DFT results

heavily P-doped In$_2$O$_3$ (Ia-3) with 3.12% substitution on the In sublattice (9.5×10²⁰ cm⁻³), dopants: neutral and periodic, site neighbors: 6 O, lattice: undoped r2SCAN, site symmetry: 2, SOC: off / DFT-r2SCAN (remark: not checked against measurements) / height of the Fermi level above the conduction band bottom in the undoped crystal with the same free-electron density and a uniform neutralising background: 1.702 eV
GaP (F-43m) with Se on 1.56% of the P sites (3.9×10²⁰ cm⁻³), periodic array of neutral dopants, at the undoped r2SCAN lattice, no spin-orbit coupling / DFT-r2SCAN (remark: not checked against measurements; the sampled k-points may miss some valleys) / E$_F$ − E$_C$: 0.135 eV
AlAs (space group F-43m) doped with 6.8×10²⁰ cm⁻³ Sn occupying 3.12% of the Al sublattice, neutral dopants in a periodic supercell, undoped r2SCAN lattice parameters, without SOC / TASK on r2SCAN geometries (remark: not checked against measurements; dopant states pin the Fermi level, so the carrier count is an estimate) / Fermi energy referenced to the CBM (RBA, dopant-free host, same electron density): 0.104 eV / D(E$_F$) for rigid bands of the pure host at matched electron density: 1.4e+21 per eV per cm³
SrTiO$_3$ in the cubic Pm-3m structure with 3.7% of the Sr atoms replaced by Y (6.2×10²⁰ cm⁻³), neutral dopants in a periodic supercell, undoped r2SCAN lattice parameters, without SOC / TASK on r2SCAN geometries (remark: not checked against measurements; forms that distort the whole host were lower) / E$_F$ − E$_C$: 0.103 eV
GaSb (space group F-43m) doped with 5.5×10²⁰ cm⁻³ Si occupying 3.12% of the Ga sublattice, ordered neutral dopants, r2SCAN+rVV10 lattice parameters of the pristine host, spin-orbit coupling neglected / DFT-r2SCAN (remark: not checked against measurements; the sampled k-points may miss some valleys) / E$_F$ − E$_C$: 0.510 eV
BP (space group F-43m) doped with Te to 2.7×10²¹ cm⁻³ (6.25% substitution of P), neutral dopants in a periodic supercell, undoped r2SCAN lattice parameters, without SOC / HSE06 on r2SCAN geometries (remark: not checked against measurements) / E$_F$ − E$_C$: 0.489 eV
InSb (space group F-43m) doped with 4.5×10²⁰ cm⁻³ Se occupying 3.12% of the Sb sublattice, ordered neutral dopants, r2SCAN+rVV10 lattice parameters of the pristine host, spin-orbit coupling neglected / DFT-r2SCAN (remark: not checked against measurements; the sampled k-points may miss some valleys) / height of the Fermi level above the conduction band bottom in the undoped crystal with the same free-electron density and a uniform neutralising background: 0.938 eV
GaP (space group F-43m) doped with Sn to 1.5×10²¹ cm⁻³ (6.25% substitution of Ga), neutral dopants in a periodic supercell, undoped r2SCAN lattice parameters, without SOC / LAK on r2SCAN geometries (remark: not checked against measurements) / Fermi energy referenced to the CBM (RBA, dopant-free host, same electron density): 0.308 eV / D(E$_F$) for rigid bands of the pure host at matched electron density: 9.9e+21 per eV per cm³
Zn$_2$SnO$_4$ (P$_{4122}$) with 6.25% of the Zn sites occupied by Ce (1.5×10²¹ cm⁻³), dopants: neutral and periodic, site neighbors: 4 O, lattice: undoped r2SCAN, site symmetry: 2, SOC: off / DFT-r2SCAN (remark: not checked against measurements) / Fermi energy referenced to the CBM (RBA, dopant-free host, same electron density): 1.380 eV / D(E$_F$) for rigid bands of the pure host at matched electron density: 2.2e+21 per eV per cm³
Sb-doped InGaZnO$_4$ (R3m, 25% of Zn sites substituted, 3.1×10²¹ cm⁻³), structure with Ga and Zn occupying different layers, periodically repeated neutral dopant, undoped r2SCAN lattice parameters, site symmetry 1, scalar-relativistic / DFT-r2SCAN (remark: not checked against measurements; the host is distorted throughout the cell; another form is close in energy, and other methods may prefer it) / height of the Fermi level above the conduction band bottom in the undoped crystal with the same free-electron density and a uniform neutralising background: 1.997 eV
wurtzite CdSe (P63mc) with an Cl-for-Se substitution level of 1.39%, 2.4×10²⁰ per cm³, ordered neutral dopants, r2SCAN+rVV10 lattice parameters of the pristine host, spin-orbit coupling neglected / LAK on r2SCAN geometries (remark: not checked against measurements) / Fermi energy referenced to the CBM (RBA, dopant-free host, same electron density): 0.740 eV / D(E$_F$) for rigid bands of the pure host at matched electron density: 6.9e+20 per eV per cm³
Si-doped InAlP$_2$ (P-4m2, 6.25% of Al sites substituted, 6.8×10²⁰ cm⁻³), ordered alloy supercell, periodic charge-neutral doping, pristine r2SCAN lattice constants, SOC not included / DFT-r2SCAN (remark: not checked against measurements) / Fermi energy referenced to the CBM (RBA, dopant-free host, same electron density): 0.264 eV / D(E$_F$) for rigid bands of the pure host at matched electron density: 4.8e+21 per eV per cm³
arsenic-doped diamond (Fd-3m, 3.12% of C sites substituted, 5.5×10²¹ cm⁻³), neutral dopants in a periodic supercell, undoped r2SCAN lattice parameters, without SOC / TASK on r2SCAN geometries (remark: not checked against measurements; the Fermi level is uncertain) / E$_F$ − E$_C$: 0.630 eV
ZnTe (space group F-43m) doped with 5.6×10²⁰ cm⁻³ I occupying 3.12% of the Te sublattice, ordered neutral dopants, r2SCAN+rVV10 lattice parameters of the pristine host, spin-orbit coupling neglected / DFT-r2SCAN (remark: not checked against measurements; the sampled k-points may miss some valleys) / height of the Fermi level above the conduction band bottom in the undoped crystal with the same free-electron density and a uniform neutralising background: 0.576 eV
AlP (space group F-43m) doped with 7.6×10²⁰ cm⁻³ Se occupying 3.12% of the P sublattice, neutral dopants in a periodic supercell, undoped r2SCAN lattice parameters, without SOC / HSE06 on r2SCAN geometries (remark: not checked against measurements) / height of the Fermi level above the conduction band bottom in the undoped crystal with the same free-electron density and a uniform neutralising background: 0.369 eV
α-Ga2O3 (R-3c) with Hf on 1.56% of the Ga sites (6.5×10²⁰ cm⁻³), periodic array of neutral dopants, at the undoped r2SCAN lattice, no spin-orbit coupling / LAK on r2SCAN geometries (remark: not checked against measurements) / height of the Fermi level above the conduction band bottom in the undoped crystal with the same free-electron density and a uniform neutralising background: 0.865 eV